With PBE, we obtain for VRh2Zn (space group Fm-3m) a formation enthalpy of -0.41 eV/atom.